We ran r2SCAN on Cr2W3V in #123 and found that its shear modulus is 120 GPa, its Young's modulus is 317 GPa, its Poisson ratio is 0.32, its density is 14.1 g/cm³, its hydrostatic bulk modulus is 286 GPa and its universal anisotropy index is 0.23.
We ran r2SCAN on BaTaAsO6 in P312 and found that its r2SCAN gap without the coupling is 3.00 eV.
When Ba2SbO2SBr in #11 is calculated with r2SCAN + spin-orbit coupling, the valence spin splitting is 0.00 meV, the valence spin splitting coefficient α is 0.00 eV Å, the conduction spin splitting is 0.00 meV and the conduction spin splitting coefficient α is 0.00 eV Å.
We ran r2SCAN+rVV10 on BaGeS3 in P21/c and found that its quadrupole coupling size (Ge) is 38.5 MHz and its highest NQR line (Ge) is 6.10 MHz.